Simulation summary

tetragonal Zr$_2$TiO$_6$ (#136), (100) slab, thickness t = 7.1 Å by r2SCAN-L => electron affinity χ 4.57 eV
monoclinic Ag$_2$CdSiSSe$_3$ (#8), (010) slab, thickness t = 12.2 Å by HISS => electron affinity χ 4.23 eV
FeBiO4 (I41md), (110) surface, 4.8 Å film by r²SCAN => electron affinity χ 5.55 eV
orthorhombic Sr$_2$Zn$_3$O$_5$ (#71), (010) slab, thickness t = 6.3 Å by r2SCAN+D3(BJ) => electron affinity χ 2.76 eV
MgAs$_2$, (001) thin film, thickness ~8 Å, P replacing the outermost As atoms by HISS => electron affinity χ 3.30 eV
MgZnO2 (Pmmn), (100) surface, 7.5 Å film by HSE06 => electron affinity χ 3.58 eV
monoclinic InAl$_3$Sb$_4$ (#8), (010) slab, thickness t = 4.4 Å by LDA => electron affinity χ 3.70 eV
tetragonal Pb$_3$Sn$_2$S$_4$Se (#107), (100) slab, thickness t = 8.3 Å by HSE06 => electron affinity χ 3.25 eV
GaSe, nanosheet by HSE06 => electron affinity χ 3.28 eV
orthorhombic In$_3$Al$_2$P$_2$As$_3$ (#44), (100) slab, thickness t = 4.1 Å by HISS => electron affinity χ 3.38 eV
Hf$_2$S$_2$TeSe, nanosheet by HSE06 => electron affinity χ 4.72 eV
monoclinic YSc$_4$N$_5$ (#12), (100) slab, thickness t = 13.9 Å by r²SCAN => electron affinity χ 3.32 eV
MgCdZnTe3, (010) film, about 9 Å thick (on the ordered crystal's own axes) by r²SCAN => electron affinity χ 3.25 eV
Cs2SeCl6 (Fm-3m), (110) surface, 10.9 Å film by HSE12s => electron affinity χ 3.66 eV
HgZnO2 (R-3m), (11-20) surface, 9.6 Å film by r²SCAN => electron affinity χ 4.25 eV
trigonal Hf$_2$TiSiC$_4$ (#156), (11$\bar{2}$0) slab, thickness t = 6.8 Å by HSE06 => electron affinity χ 2.47 eV
orthorhombic WSeTe (#59), nanosheet, 2L by HISS => electron affinity χ 3.66 eV
tetragonal RbCaCl$_3$ (#140), (100) slab, thickness t = 3.7 Å by r²SCAN => electron affinity χ 1.78 eV
triclinic K$_2$MnHgCl$_6$ (#2), (110) slab, thickness t = 7.2 Å by r²SCAN (remark: not the ground state) => electron affinity χ 3.77 eV
orthorhombic CdZn$_4$S$_3$Te$_2$ (#44), (010) slab, thickness t = 8.1 Å by HISS+SOC => electron affinity χ 3.43 eV
Ga5NP4 (Imm2), (100) surface, 5.6 Å film by HSE06@PBE => electron affinity χ 4.52 eV
rhombohedral ScBr$_3$ (#148), nanosheet, 4L by r2SCAN+D3(BJ) => electron affinity χ 4.17 eV
tetragonal PdTl$_2$Br$_2$Cl$_4$ (#139), (101) slab, thickness t = 11.3 Å by LDA => electron affinity χ 5.96 eV
monoclinic MgCu$_2$SiSe$_3$Te (#8), (010) slab, thickness t = 8.2 Å by GGA-PBEsol => electron affinity χ 3.94 eV